Simulation summary

short-circuited Ru(0001)/Pca2_1-Hf0.5Zr0.5O2(111)/Ru(0001) heterostructure, 6 cation planes thick, ordered alloy, hcp Ru strained to fit the film, abrupt single-domain model, polarization counted from cubic fluorite, with 1/2 N added for each outermost cation at its top interface, polarized toward the top interface, at the interface that the polarization points toward; r2SCAN+rVV10 (remark: not checked against measurements); N(film)–Ru(electrode) contacts per unit interface area 13.3 per nm²; minimum distance between N in the film and Ru in the electrode 1.92 Å; average length of interfacial contacts between N atoms of the film and Ru atoms of the electrode 2.01 Å; O(film)–Ru(electrode) contacts per unit interface area 6.6 per nm²; minimum distance between O in the film and Ru in the electrode 2.18 Å; average length of interfacial contacts between O atoms of the film and Ru atoms of the electrode 2.19 Å